| crystal | functional | result |
|---|---|---|
| tetragonal YSi2(001) on top of A15 W(100) | r2SCAN+rVV10 | work of separation (WoS) 4.06 J m⁻²; shortest distance across the interface 2.38 Å; work function of YSi2 minus that of W -0.591 eV |
| α-Ta(110) on top of orthorhombic BaPdS2(110) | r2SCAN+rVV10 | shortest distance across the interface 2.39 Å; interface dipole potential 2.13 eV |